Calculated properties

reaction of the Ga$_2$O$_3$ model cluster Ga(OH)$_2$(H$_2$O)-OGa(OH)$_2$(H$_2$O) with two molecules of HF in water that breaks the Ga–O bond, 3 further explicit waters, etchant at 1 mol/L, its parts already together, a path on which the metal first binds the new group | ωB97M-V/SMD//B3LYP-D4 (remark: this method missed its lab check; includes the metal's uptake of water; the metal may hold too few waters; forms with a further bridge, which can be much lower, were left out) | electronic energy of the product complex relative to the isolated reactants: -134.6 kJ mol⁻¹
the aqueous cleavage of the Ga-P bond of Ga(OH)2(H2O)-PH2 (a cluster model of GaP) by HF, no further explicit waters, etchant at 1 mol/L, a path on which the metal first binds the new group | ωB97M-V/SMD//B3LYP-D4 (remark: this method missed its lab check; includes the metal's uptake of water; the metal may hold too few waters) | electronic energy of the product complex relative to the isolated reactants: -63.9 kJ mol⁻¹
cleavage of the Ti–O bond of Ti(OH)$_3$–OSi(OH)$_3$, a molecular model of titanium silicate, by HF together with H$_3$O⁺ in water, 3 further explicit waters, etchant at 1 mol/L, its parts already together, a path on which the metal first binds the new group | ωB97M-V/SMD//B3LYP-D4 (remark: this method missed its lab check; includes the metal's uptake of water; the metal may hold too few waters; forms with a further bridge, which can be much lower, were left out) | electronic energy of the product complex relative to the isolated reactants: -118.0 kJ mol⁻¹
the aqueous cleavage of the Si-O bond of Si(OSiH3)(OH)F-OSiH3 (a cluster model of SiO2) by water, 3 further explicit waters, in pure water, associative path | ωB97M-V/SMD//B3LYP-D4 (remark: this method missed its lab check) | electronic energy of the product complex relative to the isolated reactants: -34.0 kJ mol⁻¹